{"formula": "cubic diamond (carbon)", "case": "nearest-neighbor Mg_C–B_C pair, charge +1, spin 1, about C3v symmetry, nucleus: C with 4 C at 1.48 to 1.55 Å, 1.48 Å from the atom with the most spin, mean of 3 alike", "xc": "r2SCAN on HSE06 geometries", "remark": "in a test radical the isotropic part was over 25% off the all-electron value", "isotropic ¹³C hyperfine coupling a [MHz]": -7.12, "axial ¹³C hyperfine coupling b (A∥ = a + 2b) [MHz]": 0.98}
{"formula": "4H-silicon carbide", "case": "Sc_Si defect, 4H polytype, charge 0, spin 1/2, on the quasi-cubic site of Si, about Cs symmetry, nucleus: C with 4 Si at 1.90 to 1.93 Å, 3.18 Å from the atom with the most spin", "xc": "PBEsol on HSE06 geometries", "isotropic ¹³C hyperfine coupling a [MHz]": 1.06, "axial ¹³C hyperfine coupling b (A∥ = a + 2b) [MHz]": 3.84, "net spin on the atom (in its Voronoi cell) [electrons]": 0.037}